Compound & Space group & Case & Theory & Remark & Result \\
\hline
MgGa2Al2 & I4/mmm & (100) surface, 4.1 Å film & rMS-RPBEl & - & work function 4.0 eV \\
AlY & - & (001) surface slab, about 11 Å thick, with In for the outermost Al & HSE06 & - & calculated band gap 0.0 eV \\
CrHfN$_3$Ti & #156 & neutral V$_{Ti}$ defect, 24-atom cell & r2SCAN & not the ground state & mean outward shift of the defect site's first shell of neighbours 0.091 Å; largest shift of a host atom 0.118 Å \\
ordered In0.6Ga0.2Al0.2Sb & Imm2 & - & PBEsol & - & elastic Debye temperature 217.3 K \\
In$_7$MgSr$_2$ & #115 & - & r2SCAN & - & lattice constant a 4.806 Å; lattice constant c 12.39 Å \\
Bi$_5$Se$_8$ (001) & #216 & 6.0 Å film & r2SCAN & - & surface energy 0.2 J/m² \\
AlAu (101) & #129 & 8.8 Å film & r2SCAN & - & surface energy 1.1 J/m² \\
VFePt2 & P4/mmm & neutral V vacancy, 32-atom cell, from the pure elements & LDA & doubtful & defect formation energy 1.8 eV \\
Al$_7$CuY$_2$ & #99 & neutral V$_{Al}$ defect (site 1 of 5), 30-atom cell, from the pure elements & PET-OMat-S (machine-learned potential) & - & defect formation energy 0.7 eV \\
AuPd$_4$ (001) & #71 & 6.9 Å film & PBEsol & - & density of states within about 0.2 eV of the Fermi level 1.979 states/eV per atom \\
CaCu$_4$In$_8$ & #12 & neutral V$_{Cu}$ defect, 26-atom cell & r2SCAN+SOC & - & density of states within about 0.4 eV of the Fermi level 0.324 states/eV per atom \\
gallium nitride & - & Au$_{Ga}$ defect, 25% Au & r2SCAN & doubtful & net spin moment of the cell 0.412 μB; largest spin moment on one atom 0.199 μB \\
CdNa$_2$S$_3$SeSi & #8 & - & AM05 & - & hole mass (harmonic mean over directions) 0.971 m_e; energy of mixing from Na2CdSiSe4 and Na2CdSiS4 in the I-42m structure 2.994 meV/atom \\
C$_8$MoNbZr$_6$ & #12 & P$_{C}$ defect (site 2 of 4), 1 in 24 & PBEsol & doubtful: the cells may differ in a second way, such as a distortion that only some of them made, so their differences needn't come from the stated change & substitution energy 0.2 eV \\
InPd$_2$Zr$_3$ & #123 & - & HSE06 & - & density of states within about 0.2 eV of the Fermi level 0.668 states/eV per atom \\
La$_2$Y$_3$ & #166 & - & vdW-DF2 & - & energy of formation 0.0 eV per atom \\
Be$_8$HfZr$_3$ & #69 & - & PBEsol & - & longitudinal speed of sound in a polycrystal 6.846 km/s; transverse speed of sound in a polycrystal 4.241 km/s; elastic Debye temperature 589.1 K \\
AuAg4Ga & Amm2 & Al substituting for Ga, 1 in 6 & BEEF-vdW & doubtful: it includes the strain energy of another functional's geometry & substitution energy 0.0 eV \\
Fe$_3$Ge & #221 & Ag$_{Ge}$ defect, 25% Ag & HSE03 & - & density of states within about 0.4 eV of the Fermi level 0.606 states/eV per atom; spin polarisation near the Fermi level -54.64 %; net spin moment of the cell 34.68 μB; largest spin moment on one atom 3.062 μB \\
Al$_9$CuMo$_2$ & #149 & neutral Cu$_{Mo}$ defect (next to 9 Al and 3 Cu), 36-atom cell & EV93 & - & density of states within about 0.4 eV of the Fermi level 0.344 states/eV per atom \\
IrCoNiAl3 & Amm2 & neutral Al vacancy (next to 6 Al, 2 Co, 2 Ir and 4 Ni), 24-atom cell, from the pure elements & HSE06 & doubtful: it includes the strain energy of another functional's geometry & defect formation energy 3.2 eV \\
AgCd$_2$GaS$_2$Se$_2$ & #8 & Te$_{Se}$ defect (next to 3 Cd and 1 Ga), 1 in 8 & PET-OMat-S+D3(BJ) (machine-learned potential) & - & substitution energy 0.6 eV \\
Y4CSn2 & I4/mmm & Sb substituting for Sn, 1 in 10 & SCAN+rVV10 & doubtful: it includes the strain energy of another functional's geometry & substitution energy -0.4 eV \\
CrN$_5$Ti$_2$Zr$_2$ (110) & #139 & 8.7 Å film & BLYP & - & work function 2.1 eV \\
Co$_2$GaHf$_2$InIr$_2$ & #115 & - & r2SCAN & - & lattice constant a 4.441 Å; lattice constant c 6.311 Å \\
TeTi$_3$ (111) & #221 & 7.1 Å film & HSE06 & - & density of states within about 0.2 eV of the Fermi level 1.081 states/eV per atom \\
Ca4MgTe5 & Immm & - & SevenNet-0 (machine-learned potential) & - & energy of formation -1.5 eV per atom \\
BaMgGa3 & I-4m2 & (100) surface, 9.0 Å film & r2SCAN & - & work function 3.4 eV \\
TiPtTe4 & P-3m1 & neutral Te vacancy (next to 3 Pt), 24-atom cell, from the pure elements & r2SCAN+D3(BJ) & - & defect formation energy 1.8 eV \\
Rh$_6$SnW & #123 & neutral V$_{W}$ defect, 32-atom cell & HSE12 & - & density of states within about 0.4 eV of the Fermi level 0.467 states/eV per atom \\
Nb$_3$Si$_2$ & #127 & - & HSE06 & doubtful: it includes the strain energy of another functional's geometry & energy of formation -0.8 eV per atom \\
Cd$_2$S$_6$TeZn$_5$ & #160 & neutral V$_{S}$ defect (site 5 of 6), 42-atom cell, from the pure elements & r2SCAN & - & defect formation energy 3.7 eV \\